Formula & Space group & Case & Theory & Remark & Result \\
\hline
LaYOs4 & F-43m & 1 + 1 superlattice & HISS & - & density of states within about 0.4 eV of the Fermi level 0.733 states/eV per atom \\
Mn2FeGe & F-43m & - & DFT-PBEsol & doubtful & density of states within about 0.4 eV of the Fermi level 0.650 states/eV per atom; largest spin moment on one atom 2.411 μB \\
LiPdAu & Imma & 1 + 1 superlattice & MS0 & - & density of states within about 0.4 eV of the Fermi level 0.382 states/eV per atom \\
AlAg & P-6m2 & 1 + 1 superlattice & GW (G₀W₀@PBEsol) & - & density of states within about 0.4 eV of the Fermi level 0.247 states/eV per atom \\
BaSrZn4Bi4 & #123 & 1 + 1 superlattice & DFT-PBEsol & doubtful: the k-mesh, or the interpolation on it, may be too coarse & density of states within about 0.4 eV of the Fermi level 0.300 states/eV per atom \\
molybdenum monoboride (MoB) & #141 & - & TM & - & density of states within about 0.4 eV of the Fermi level 0.355 states/eV per atom \\
Sr2AgMg & #11 & - & DFT-PBEsol & - & density of states within about 0.4 eV of the Fermi level 0.794 states/eV per atom \\
CaPd2Al & #59 & - & DFT-PBEsol & - & density of states within about 0.4 eV of the Fermi level 0.380 states/eV per atom \\
MnP-type PdSi & Pnma & - & DFT-r2SCAN & - & density of states within about 0.4 eV of the Fermi level 0.254 states/eV per atom \\
Ta2NbMo3 & #12 & - & v2-sregTM & - & density of states within about 0.4 eV of the Fermi level 0.724 states/eV per atom \\
VSiO2 & #166 & - & BEEF-vdW & - & density of states within about 0.4 eV of the Fermi level 0.553 states/eV per atom \\
Sc2Ti2GaGe & #129 & 2 + 2 superlattice & AM05 & - & density of states within about 0.4 eV of the Fermi level 1.024 states/eV per atom \\
Fe2Pt2NiAuCu2 & P-4m2 & 1 + 1 superlattice & PBEsol+SOC & - & density of states within about 0.4 eV of the Fermi level 0.672 states/eV per atom; largest spin moment on one atom 3.046 μB; largest orbital moment on one atom, in size 0.081 μB \\
Au2Zn3Cu3 & Pmmn & 2 + 2 superlattice & DFT-PBEsol & - & density of states within about 0.4 eV of the Fermi level 0.289 states/eV per atom \\
PdPt2NiSiGe & #156 & 1 + 1 superlattice & WC & - & density of states within about 0.4 eV of the Fermi level 0.331 states/eV per atom \\
cubic Laves phase HfCr2 & - & - & DFT-PBEsol & - & density of states within about 0.4 eV of the Fermi level 0.706 states/eV per atom; shear modulus (Hill average) 71.55 GPa; Young's modulus (Hill average) 192.3 GPa; elastic constant C11 297.1 GPa; elastic constant C12 159.8 GPa; elastic constant C44 73.54 GPa \\
ZrPd2Zn & P63/mmc & - & DFT-PBEsol & - & density of states within about 0.4 eV of the Fermi level 0.550 states/eV per atom \\
Au2Ga & #139 & - & DFT-PBEsol & - & density of states within about 0.4 eV of the Fermi level 0.300 states/eV per atom; shear modulus (Hill average) 8.38 GPa; Young's modulus (Hill average) 24.59 GPa; elastic constant C11 129.4 GPa; elastic constant C12 121.1 GPa; elastic constant C13 133.0 GPa \\
Mg2CoCd3 & #166 & - & optPBE-vdW & - & density of states within about 0.4 eV of the Fermi level 0.646 states/eV per atom; spin polarisation near the Fermi level -31.32 %; largest spin moment on one atom 0.807 μB \\
CoNiSi2 & #4 & - & DFT-r2SCAN & - & density of states within about 0.4 eV of the Fermi level 0.344 states/eV per atom \\
NbMoIr2Co4 & #6 & 1 + 1 superlattice & DFT-PBEsol & - & density of states within about 0.4 eV of the Fermi level 0.866 states/eV per atom \\
LaYAg2 & #225 & - & DFT-PBEsol & - & density of states within about 0.4 eV of the Fermi level 0.975 states/eV per atom \\
Y4AlGaSn4 & #47 & 1 + 1 superlattice & BLYP & - & density of states within about 0.4 eV of the Fermi level 0.512 states/eV per atom \\
BaSiGe & #10 & 1 + 1 superlattice & DFT-r2SCAN & - & density of states within about 0.4 eV of the Fermi level 0.198 states/eV per atom \\
Co2FeGa & Fm-3m & - & DFT-HSE06 & - & density of states within about 0.4 eV of the Fermi level 0.512 states/eV per atom; spin polarisation near the Fermi level -50.36 %; largest spin moment on one atom 3.170 μB \\
TaTi & #164 & 2 + 2 superlattice & DFT-HSE06 & - & density of states within about 0.4 eV of the Fermi level 0.978 states/eV per atom \\
Ir4GaSn2Pb & #187 & 1 + 1 superlattice & DFT-PBEsol & - & density of states within about 0.4 eV of the Fermi level 0.492 states/eV per atom \\
Sn3Te & #123 & - & DFT (LDA) & doubtful & density of states within about 0.4 eV of the Fermi level 0.477 states/eV per atom \\
ScRh2NiC & #123 & - & OFR2 & - & density of states within about 0.4 eV of the Fermi level 0.620 states/eV per atom \\
ZnSnTe2 & #166 & 1 + 1 superlattice & SG4 & - & density of states within about 0.4 eV of the Fermi level 0.306 states/eV per atom \\
NbZnCd2 & #123 & - & vdW-DF-C09 & - & density of states within about 0.4 eV of the Fermi level 0.441 states/eV per atom \\
Ni4CuAu & #164 & 1 + 1 superlattice & DFT-PBEsol & - & density of states within about 0.4 eV of the Fermi level 1.332 states/eV per atom; spin polarisation near the Fermi level -56.18 %; largest spin moment on one atom 0.556 μB \\